[RPBE] Σ3 asymmetric tilt grain boundary joining (110) and (114) planes about a [1-10] tilt axis in CsCl-type IrAl (remark: not checked against measurements): grain boundary energy = 1.092 J/m²
[rev-vdW-DF2] an adatom of N on free-standing monolayer 2H-WS2 (remark: the same atoms are lower as another defect; such values missed their lab check): transition level above valence band (+1/0) = 0.29 eV, transition level below conduction band (+1/0) = 1.57 eV, transition level relative to the vacuum level (+1/0) = -5.63 eV, transition level above valence band (0/-1) = 1.13 eV, transition level below conduction band (0/-1) = 0.74 eV, transition level relative to the vacuum level (0/-1) = -4.80 eV
[ωB97M-V//ωB97X-D3(BJ)] gas-phase dissociative electron attachment e⁻ + TiCp(OH)2 → Ti(OH)2 + Cp⁻ (remark: not checked against measurements): thermochemical threshold energy at 0 K = 2.22 eV
[r2SCAN+rVV10//rev-vdW-DF2] the reaction Rh(CH3C(O)CHC(CH2)O)(acac)2* → Rh(acac)2* + CH3C(O)CHC(CH2)O* on Rh(111), acac: acetylacetonate (remark: this method puts whole depositions too far uphill; the slab's lower magnetic state isn't used): reaction energy (each species adsorbed separately) = -0.40 eV
[LAK on r2SCAN geometries] amorphous In-Ga oxide (In:Ga = 1:5), Ga atom (bonded to 4 O; 3.09 Å from the defect) at an O vacancy (charge 0; the missing O was bonded to 2 In and 2 Ga; nearest metals In at 2.0 Å, In at 2.0 Å, Ga at 2.1 Å, Ga at 2.5 Å and Ga at 3.1 Å) (remark: such values missed their lab check; a learned potential made the glass): quadrupole coupling C_Q of ⁷¹Ga = -4.6 MHz
[transition-state theory on r2SCAN+rVV10] clean TiN(100) surface, tricarbonyl(trimethylenemethane)ruthenium adsorbed on a full inhibitor layer of butanethiol (bound by BuSH → C4H9S* + ½ H2; 5.6 per nm²), less one molecule per cell,, 1.78 nm² supercell, gas pressure 10 Pa (remark: not checked against measurements; the reference layer relaxed to a lower form; with estimated vibrations): log10 of the equilibrium fractional coverage by the intact molecule, ignoring reactions (250 °C) = -10.1
[r2SCAN] amorphous 1:3:2 indium-gallium-zinc oxide, In atom (bonded to 5 O; 3.90 Å from the defect) at interstitial H (charge -1; as H on metal; nearest metals In at 1.7 Å, Zn at 1.9 Å, Ga at 2.3 Å, Ga at 2.9 Å and In at 3.3 Å) (remark: not checked against measurements; a learned potential made the glass; usually not the lowest form at this charge; without the cell's charged background, about 0.2 eV higher per unit of positive charge; with the core hole its sign may differ): initial-state In 1s binding-energy shift (relative to its element's mean in the defect-free film) = 0.27 eV, initial-state In 1s binding-energy shift (relative to the same atom without the defect) = 0.07 eV
[r2SCAN+rVV10//rev-vdW-DF2] cleavage of hydrogen from surface-bound CH3CH2CH2, with CH3CHCH2 and H both staying adsorbed, on tetragonal WSi2(112) terminated by silicon (remark: not checked against measurements): reaction energy (each species adsorbed separately) = 0.12 eV
[HSE06 on r2SCAN geometries] amorphous InGaZnO4, Zn atom (bonded to 4 O; to 3 O without the defect; 2.62 Å from the defect) at interstitial H (charge +1; as a hydroxyl; nearest metals Zn at 2.3 Å, Zn at 2.6 Å, Zn at 2.6 Å, Zn at 2.7 Å and Ga at 2.8 Å) (remark: such values missed their lab check; a learned potential made the glass): quadrupole coupling C_Q of ⁶⁷Zn = -30.2 MHz
[rev-vdW-DF2//r2SCAN+rVV10] HCl on clean 4H-SiC(11-20), intact molecule, surface coverage 0.93 nm^-2 (remark: the same calculation in r2SCAN+rVV10 missed its lab check; at best metastable, as a reacted form is lower in r2SCAN+rVV10): adsorption energy (negative if bound) = -0.45 eV
[ωB97M-V//ωB97X-D3(BJ)] dissociation of gaseous NClBr2⁺ into NBr2 and Cl⁺ (remark: not checked against measurements): dissociation energy at 0 K = 5.47 eV
[PBE0-D3(BJ)/SMD//B3LYP-D4] F⁻-promoted hydrolytic cleavage of the Si–N bond of Si(OH)3-NH2 (a cluster representing silicon nitride) in water, explicit solvation by 3 further H2O, 1 mol dm⁻³ etchant, by an associative mechanism (remark: this method missed its lab check; a lower path may exist; ωB97M-V's Si-N barriers are far below those from measured etch rates): Gibbs energy barrier at 25 °C (largest rise from the reactants or any minimum reached first) = 57.2 kJ/mol, log10 of the Eyring rate per bond in s⁻¹ (25 °C, 1 mol/L of etchant) = 2.8
[LAK + Boltzmann transport with a constant mean free path] LaPtSi2 (Cmcm), r2SCAN-optimized geometry with lattice parameters c < a < b (remark: the same calculation in r2SCAN missed its lab check; so anisotropic that a polycrystal's value can lie far from the mean): ordinary weak-field Hall coefficient at 295 K (negative if electron-like) (field along a) = 4.62 ×10⁻¹⁰ m³/C, ordinary weak-field Hall coefficient at 295 K (negative if electron-like) (field along b) = 2.07 ×10⁻¹⁰ m³/C, ordinary weak-field Hall coefficient at 295 K (negative if electron-like) (field along c) = 3.80 ×10⁻¹⁰ m³/C, ordinary weak-field Hall coefficient at 295 K (negative if electron-like) (averaged over directions) = 3.50 ×10⁻¹⁰ m³/C
[B3LYP-D4/C-PCM with no outer waters] aqueous species Si(C2H3O2)(OH)4⁻, trigonal bipyramidal, singlet, ligand bound by 1 carboxyl O; ligand, in any protonation state: acetate: bond length from Si to the ligand's carboxyl O = 1.935 Å, shortest bond length from Si to hydroxide = 1.666 Å, longest bond length from Si to hydroxide = 1.741 Å
[ωB97M-V without VV10//ωB97X-D3(BJ)] gaseous PtOCl2, name: dichlorooxoplatinum (remark: a ground state's spin is unsure): dipole moment = 0.19 D
[r2SCAN] interstitial H in amorphous In-Ga-Zn oxide (In:Ga:Zn = 1:3:6), charge 0, with H bonded to Zn at 1.76 Å, Zn at 1.80 Å, and 2.22 Å from the nearest O (remark: a learned potential made the glass): Bader charge of H = -0.19 e
[rev-vdW-DF2 with HSE06 band edges] YAl3N4 (Cm), Co_i, chemically ordered alloy, elemental reservoirs (Δμi = 0 for all species) (remark: a lower state may be missing; not checked against measurements): formation energy with Fermi level in mid gap = 2.68 eV, most stable charge with Fermi level in mid gap = 1 e
[scalar-relativistic MP2] an isolated pair of neutral Nb and Bi atoms, lowest electronic state found, spin-unrestricted (remark: less sure, as one determinant describes the pair poorly; unlike r2SCAN's): net number of unpaired spins (1.5 Å apart) = 2
[ωB97M-V/C-PCM//B3LYP-D4] the aqueous cleavage of the In-O bond of [In(OH)3-OSi(OH)3]⁻ (a cluster model of a silicate of In) by H2O2 (keeping its O-O bond), 3 further explicit waters, etchant at 1 mol/L, a path on which the metal first binds the new group (remark: this method missed its lab check; the metal has fewer neighbors than in many solids, so may react far more easily than its film; the metal may hold too few waters; ωB97M-V's barriers on metals are below measured ones; forms with a further bridge, which can be much lower, were left out): Gibbs energy barrier at 25 °C (largest rise from the reactants or any minimum reached first) = 39.1 kJ/mol, log10 of the Eyring rate per bond in s⁻¹ (25 °C, 1 mol/L of etchant) = 6.0
[RPBE//rev-vdW-DF2] Ru(PF3)5 adsorbed on Ru(0001) precovered with 2.5 I per nm², 1.59 nm² cell (remark: the same calculation in rev-vdW-DF2 missed its lab check on clean surfaces; the layer has a lower arrangement that the search missed; the search may have missed a lower arrangement of the layer): adsorption energy (negative if bound) = 0.45 eV, change in adsorption energy from the clean surface (positive if weaker) = 0.03 eV
[r2SCAN] NiSi (Pnma), one P atom captured by the Si monovacancy, phosphorus with 6 Ni and 2 Si in its coordination shell: vibrational energy ħω of P in the fixed host (lowest of three modes) = 32 meV, vibrational energy ħω of P in the fixed host (middle of three modes) = 38 meV, vibrational energy ħω of P in the fixed host (highest of three modes) = 44 meV
[LC-ωPBE-D3(BJ)/SMD//B3LYP-D4] breaking of the germanium-germanium bond in Ge(GeH3)3-GeH3 (a molecular model of germanium) by liquid water, microsolvated by 3 additional waters, in pure water, direct adduct-free channel (remark: this method missed its lab check; in ωB97M-V/SMD it lies below a neighboring minimum, so is no barrier from that side): Gibbs energy of the second transition state relative to the separated reactants (H transfer, 25 °C) = 176.0 kJ/mol, Gibbs energy of the third transition state relative to the separated reactants (H transfer, 25 °C) = 167.3 kJ/mol
[RPBE//rev-vdW-DF2] cyclo[C(CHCH3)CHCHCHCH](ads) on Ir(111) (remark: the same calculation in rev-vdW-DF2 missed its lab check on binding energies): harmonic free energy of adsorption at 10 Pa (200 °C) = -0.14 eV, harmonic free energy of adsorption at 10 Pa (300 °C) = 0.18 eV, harmonic free energy of adsorption at 10 Pa (400 °C) = 0.49 eV
[HSE06] HfZrO4 (Pc), (F_O + V_Zr) complex, chemically ordered alloy, most stable configuration at every charge state (remark: not checked against measurements): change in formation energy at a hydrostatic volume change of -1.5% (charge -3, Fermi level at the valence band top) = 137 meV, change in formation energy at a hydrostatic volume change of +1.5% (charge -3, Fermi level at the valence band top) = -145 meV, change in formation energy at -2% biaxial strain in the (001) plane (charge -3, Fermi level at the valence band top) = 13 meV, change in formation energy at +2% biaxial strain in the (001) plane (charge -3, Fermi level at the valence band top) = -174 meV, change in formation energy at -1% strain under uniaxial stress along [100] (charge -3, Fermi level at the valence band top) = -40 meV, change in formation energy at +1% strain under uniaxial stress along [100] (charge -3, Fermi level at the valence band top) = 27 meV